Calculated properties

| crystal | space group | case | functional | remark | result | expt. |
|---|---|---|---|---|---|---|
| Al4GeO8 (0 0 1) surface | C2/m | 7.6 Å thick layer | PBE | - | valence band maximum below the vacuum level 6.58 eV | - |
| BIn2 (0 0 1) surface | Pnnm | 9.5 Å thick layer | PET-OMat-S (machine-learned potential) | - | surface formation energy 0.64 J/m² | - |
| chalcopyrite AgGaS2 | I-42d | - | PBEsol | doubtful | lattice parameter c 10.58 Å | a = 5.75, c = 10.29 Å (chalcopyrite, 298 K) |
| AgTeTl (0 1 0) surface | Pnma | 9.7 Å thick layer | PBEsol | - | valence band maximum below the vacuum level 4.46 eV | - |
| Mg2GeO4 | I-42d | - | rigid-ion Morse (force field) | - | bulk modulus K 104 GPa | Mg2GeO4 (olivine, Pnma): bulk modulus = 122.6 GPa (298 K) |
| TaTe2 | P63/mmc | point defect P_Te, substitution level 1/16 | LDA | doubtful: the cells may differ in a second way, such as a distortion that only some of them made, so their differences needn't come from the stated change | mean density of states in a window of roughly ±0.4 eV centred on E_F 0.624 states/eV per atom | - |
| Ge3Sn | R3m | - | PBEsol | - | mean density of states in a window of roughly ±0.4 eV centred on E_F 0.085 states/eV per atom | - |
| tetragonal zircon BiVO4 | I41/amd | (110) surface, 10.5 Å film | vdW-DF | doubtful: it includes the strain energy of another functional's geometry | surface formation energy 0.66 J/m² | - |
| Al2Ga3InP6 | P1 | - | r²SCAN | doubtful | CBM effective mass 0.36 m0 | - |
| C5TaTi4 | R-3m | - | PET-MAD-S 1.6 (machine-learned potential) | - | bulk modulus K 242 GPa | - |
| Mo3Sb7 | Im-3m | point defect As_Sb (7-fold site), substitution level 1/28 | SevenNet-0 (machine-learned potential) | - | ΔE_sub -0.27 eV | - |
| CdHgSTe | R3m | - | PBEsol | - | cell volume per atom 29.5 A^3/atom | - |
| LuO4Ta | P2/c | - | PBEsol | doubtful | direction-averaged hole mass m_h (harmonic mean) 2.015 m0 | - |
| Zr2HfTiO8 | P1 | - | r²SCAN | - | crystal density 6.537 g cm⁻³; average nearest-neighbor distance 1.987 Å; lattice parameter a 5.071 Å; cell parameter along the b axis 5.084 Å; lattice parameter c 5.343 Å; mean nearest-neighbour (NN) distance of titanium for a coordination number of 5 1.951 Å | - |
| AgCs5Se3 | P31m | neutral point defect V_Se, simulation box of 27 atoms | HSEsol | - | theoretical largest spacing between adjacent energy levels near the Fermi level 1.987 eV; theoretical HOMO-LUMO energy gap ΔE_HL 1.987 eV | - |
| alpha-MgCl2 | R-3m | - | PET-MAD-S 1.6+D3(BJ) (machine-learned potential) | - | E_form -2.23 eV per atom | formation enthalpy = -641.3 kJ/mol (chlormagnesite, 298.15 K) |
| BrCl3Li4 | Pm-3m | - | PBE | - | cell volume per atom 18.0 A^3/atom | - |
| NNa3O6P2 | Imm2 | - | PBEsol | - | crystal density 2.262 g cm⁻³; average nearest-neighbor distance 1.682 Å; lattice parameter a 5.702 Å; cell parameter along the b axis 10.33 Å; lattice parameter c 6.004 Å; mean nearest-neighbour (NN) distance of nitrogen for a coordination number of 2 1.268 Å | - |
| AsNb2P (0 1 0) surface | Imm2 | 6.8 Å thick layer | PBEsol | - | surface formation energy 2.67 J/m² | - |
| Si2Zr (1 1 0) surface | Cmcm | 14.3 Å thick layer | LDA | - | vacuum work function 3.40 eV | Si2Zr (Cmcm): work function = 3.95 eV |
| Cs2I6Sn | Fm-3m | - | PBEsol | doubtful | elastic stiffness c44 7.89 GPa | - |
| zinc-blende InSb | F-43m | - | PBE+D4 | doubtful | polycrystalline longitudinal elastic wave velocity v_l 3.373 km s⁻¹; aggregate shear-wave velocity V_S 1.715 km s⁻¹; Debye temperature from elastic wave velocities 175.0 K | longitudinal speed of sound = 3.8 km/s, transverse speed of sound = 1.91 km/s (293 K), Debye temperature = 202 K |
| S3Sb4Se3 | Pm | - | PBE+D3(BJ) | - | lattice parameter a 11.14 Å; cell parameter along the b axis 3.915 Å; lattice parameter c 11.39 Å | - |
| Ag2CuIn | I-4m2 | (100) surface, 4.0 Å film | PBEsol | - | surface formation energy 1.01 J/m² | - |
| Bi3SbTe6 | - | point defect Sn_Bi (site 2 of 3) in a sheet, substitution level 1/6 | r²SCAN | doubtful | vacuum work function 5.10 eV | - |
| epsilon-Mn (0001) surface | - | 12.0 Å thick layer | r²SCAN | doubtful | theoretical band gap 0.00 eV | bulk Mn (phase not stated): band gap = 0 eV (a metal, no gap) |
| AgPt2Zn (1 1 0) surface | P4/mmm | 6.1 Å thick layer | r²SCAN | - | theoretical band gap 0.00 eV | - |
| tetragonal perovskite BaO3Ti | - | neutral point defect V_Ba, 40-atom supercell, referenced to the pure elements | PET-OMat-S (machine-learned potential) | - | energy of formation 7.93 eV | - |
| Al2AsSb | R3m | - | HSE06@PBE | - | theoretical largest spacing between adjacent energy levels near the Fermi level 0.952 eV; theoretical HOMO-LUMO energy gap ΔE_HL 0.952 eV | - |
| O6S2Si | P21/c | - | HSE06@PBE | - | theoretical band gap 7.11 eV | - |
| AsGa2N | P-4m2 | point defect Sb_N, substitution level 1/8 | r2SCAN+D3(BJ) | - | theoretical HOMO-LUMO energy gap ΔE_HL 0.141 eV | - |
| AlIn3N4 | Pm | - | PBE | - | bulk modulus K 136 GPa | - |